Calculated properties

formula  symmetry  case  experiment  theory  remark  result
Fr2TlInI6  Fm-3m  -  -  r²SCAN  -  hole eff. mass (directional harmonic avg.) 0.514 m₀
hexagonal CaIrP  P-6m2  -  -  r²SCAN  -  average volume per atom 19.7 Å³/atom
As2SSe2  R-3m  +1.5% biaxial strain in the (0001) plane  unstrained As2SSe2 (amorphous): optical gap = 1.62 eV (298 K, glass; edge at 15% transmission, 0.178 cm thick (absorption about 8 cm-1), optical transmission)  B1WC  -  computed band gap 0.89 eV
Ca3AsBr3  Pm-3m  -  -  r2SCAN+D3(BJ)  -  static dielectric constant ε0 9.6
tetragonal Sr2Co2GaGe  P4mm  -  -  r2SCAN-L  doubtful: it relaxed to a cell whose proportions differ from the given one's by over 8%  average volume per atom 23.8 Å³/atom
hexagonal SrCuSn  P63/mmc  in the SrCuGe lattice  -  HSE06  -  lowest Γ-point phonon frequency excluding acoustic modes (imaginary reported as negative) 17.56 cm-1
ScRuRhGa  F-43m  -  -  LDA  -  heat of formation -0.73 eV per atom
tetragonal La5Ag  P4/mmm  +2% equibiaxial strain in (110)  -  r²SCAN  -  DOS within ~0.2 eV of EF 1.471 states/eV per atom; strain energy Es 2.960 meV per atom; average in-plane stress (tensile positive) 0.617 GPa
orthorhombic La2Au4ZnGaIn2  C222  -  -  r²SCAN  without LO-TO splitting  maximum zone-center phonon frequency (no LO-TO splitting) 178 cm-1
monoclinic Ge2BiGaTe5  Cm  -  -  r²SCAN  -  hole eff. mass (directional harmonic avg.) 0.145 m₀
Zn3S2Te  P3m1  -  -  Stillinger-Weber (force field)  -  C44 27.24 GPa; Voigt-Reuss-Hill Poisson ratio ν_VRH 0.344; longitudinal acoustic velocity (polycrystalline average) 5.749 km s⁻¹; polycrystalline transverse sound velocity 2.807 km s⁻¹; Debye temperature from elastic wave velocities 330.6 K
orthorhombic ZrPtSi  Pnma  -  -  PBEsol  -  heat of formation -1.24 eV per atom
MgZr4Ag  P4/mmm  -  -  SevenNet-l3i5 (machine-learned potential)  -  lowest Γ-point phonon frequency excluding acoustic modes (imaginary reported as negative) 64.56 cm-1
tetragonal Sc2HfGa  P4/mmm  -  -  SevenNet-l3i5 (machine-learned potential)  -  lowest Γ-point phonon frequency excluding acoustic modes (imaginary reported as negative) 68.46 cm-1
ilmenite-type MnNiO3  R-3  -3% biaxial strain in the (0001) plane, other dimensions held  -  PBEsol  -  lowest Γ-point phonon frequency excluding acoustic modes (imaginary reported as negative) 217.5 cm-1
tetragonal SrPd2Ge2  I4/mmm  -  -  AM05  -  average volume per atom 19.6 Å³/atom